| Compound | Symmetry | System | Method | Result |
|---|---|---|---|---|
| NaAlSe2 | C2, #5 | -1.2% uniaxial strain along [010] | hybrid DFT (HSE06) | calculated VBM–CBM gap 3.67 eV |
| YOs | P63/mmc, #194 | - | DFT (PBEsol) | D(E) averaged from about 0.2 eV below to about 0.2 eV above EF 0.372 states/eV per atom; average electron speed at the Fermi level 7.404 10⁵ m/s; polycrystalline shear modulus in the Voigt-Reuss-Hill approximation 48.79 GPa; Young's modulus (Voigt–Reuss–Hill average) 129.3 GPa; C11 167.5 GPa; C12 81.12 GPa |